DFT results

Q: What does ωB97X-D3(BJ) give for the gas-phase ligand exchange Cu(iPr-amd) + Al(CH3)3 → Cu(CH3) + Al(iPr-amd)(CH3)2 (iPr-amd: N,N'-diisopropylacetamidinate)?
A: The length of the newly formed Cu–C bond in the first product is 1.91 Å, the first-product Mayer bond order for the newly created Cu–C bond is 1.11, the Hirshfeld charge q(Cu) in the first product is 0.27 e, the length of the new aluminum–nitrogen bond in the second reaction product is 1.94 Å, the second-product Mayer bond order for the newly created Al–N bond is 1.30 and the q(Al) (Hirshfeld, second product) is 0.47 e.